Calculated properties

Crystal & Space group & Case & Method & Remark & Result & expt. \\
\hline
rock-salt NbC & Fm-3m & (001) surface, 11.1 Å film & DFT (PBEsol) & - & surface energy 1.71 J/m2 & NbC (Fm-3m): mean surface energy = 2.35 J/m² \\
GaAl3As3Sb & Cm & - & DFT-LDA & - & lowest optical phonon at the zone centre (negative if imaginary) 54.16 cm⁻¹ & - \\
HgTe & - & (110) film, about 7 Å thick, with S for the outermost Te & HSE06@PBE & - & ionization energy 6.00 eV & - \\
ordered Zr0.5Ti0.5O2 (100) & I-4m2 & 3.9 Å thick film & DFT (PBEsol) & - & electron affinity 3.64 eV & - \\
cubic SrTiO3 & - & Ni incorporated on the Ti sublattice, site fraction 1/8 & RPBE & doubtful: it includes the strain energy of another functional's geometry & substitution energy 8.34 eV & - \\
Co4SbAs3S4 & R3 & - & DFT (PBE) & doubtful: it includes the strain energy of another functional's geometry & energy of mixing from CoSbS and CoAsS in the P213 structure 18.86 meV/atom & - \\
Ti6InAlC2 & P4/mmm & Si incorporated on the Al sublattice, site fraction 1/4 & r2SCAN meta-GGA & - & substitution energy -0.11 eV & - \\
ordered W0.75Mo0.25S2 & Cm & freestanding sheet, 2-layer & PBE+D3(BJ) & doubtful & ionization energy 5.23 eV & - \\
Ta2CSe & P-6m2 & - & DFT (PBE) & - & density of states within about 0.2 eV of the Fermi level 0.191 states/eV per atom; mean Fermi velocity 2.914 10⁵ m/s; shear modulus (Hill average) 140.4 GPa; Young's modulus (Hill average) 346.8 GPa; elastic constant C11 368.8 GPa; elastic constant C12 134.7 GPa & - \\
NiSi2 & Fm-3m & (111) surface, 6.3 Å film & DFT (PBE) & - & surface energy 1.04 J/m2 & - \\
Rb2Al2As2O7 & Imm2 & N incorporated on the O sublattice (3-fold site), with 14.3% nitrogen & HSE06@PBE & - & calculated gap between filled and empty levels 2.409 eV; net spin moment of the cell 1 μB & - \\
Hf3ZrO8 & Amm2 & Y substituting for Hf (site 1 of 2), 1 in 6 & DFT (PBE) & - & net spin moment of the cell 0.995 μB; largest spin moment on one atom 0.080 μB & - \\